crystal & case & method & remark & result \\
\hline
the gas-phase reaction SrCp2 + HF → SrCpF + CpH & - & transition-state theory on r2SCAN-D4//PBE0-D3(BJ) & not checked against measurements; the saddle lies below the separated products; the reactants first form a complex; the barrier from the reactants' complex may be much higher; at the collision or kT/h limit & log10 of the pseudo-first-order rate coefficient (s⁻¹) at 200 °C under 100 Pa of the co-reactant 6.9; log10 of the pseudo-first-order rate coefficient (s⁻¹) at 300 °C under 100 Pa of the co-reactant 6.9; log10 of the pseudo-first-order rate coefficient (s⁻¹) at 400 °C under 100 Pa of the co-reactant 6.9 \\
reduced-density amorphous InGaZnO$_{4}$ (ρ = 4.75 g cm⁻³) & Ga atom (bonded to 4 O; 3.79 Å from the defect) at interstitial H (charge -1; as a hydroxyl; nearest metals Ga at 2.6 Å, In at 2.9 Å, In at 3.0 Å, Ga at 3.8 Å and Zn at 3.8 Å) & r2SCAN & not checked against measurements; a learned potential made the glass; metals trap two of the electrons, and in HSE06 such forms are almost never as stable as charge +1; without the cell's charged background, about 0.2 eV higher per unit of positive charge; with the core hole its sign may differ & ΔE$_{B}$(Ga 1s, initial state) with respect to the pristine-film Ga average 0.25 eV; initial-state gallium 1s core-electron binding energy minus that of the same atom without the defect -0.14 eV \\
NH$_{2}$ on the siloxane-terminated α-quartz SiO$_{2}$(0001) surface & coverage 0.70 per nm², intact & r2SCAN+rVV10 & - & deformation energy of the surface 0.01 eV; deformation energy of the adsorbate 0.00 eV; adsorbate-surface interaction energy relative to the deformed fragments -0.18 eV; nonlocal correlation contribution to the adsorption energy (dispersion) -0.08 eV; change in vibrational zero-point energy (ZPE) due to adsorption 0.04 eV; maximum harmonic frequency of the adsorbate 3452 cm⁻¹ \\
rupture of the Si–N linkage upon HF$_{2}$⁻ attack on Si(NHSiH$_{3}$)$_{2}$(NH$_{2}$)–NH$_{2}$ (a molecular model of silicon nitride) in aqueous media & 3 further explicit waters, etchant at 1 mol/L, associative path & r2SCAN-D4/SMD//B3LYP-D4 & this method missed its lab check; the change with temperature is unreliable; ωB97M-V's Si-N barriers are far below those from measured etch rates & log10(k$_{Eyring}$/s⁻¹) per bond at 80 °C with 1 mol/L etchant 7.3 \\